DFT results

Compound, Case, Method, Remark, Mean bond distance between the zirconium atom and its first neighbours [Å], Shortest Zr nearest-neighbor distance [Å], Maximum nearest-neighbour distance of Zr [Å], Displacement of the Zr atom from its ideal lattice site [Å], Mean nearest-neighbour distance at the substitution site in the pristine host [Å]
"Zr-doped ZnO (P63mc, 1.39% of Zn sites substituted, 5.9×10²⁰ cm⁻³)", "periodic impurity array (q = 0), undoped r2SCAN latt. params., site sym. 3m", DFT (r2SCAN), not checked against measurements, 1.985, 1.983, 1.992, 0.11, 1.973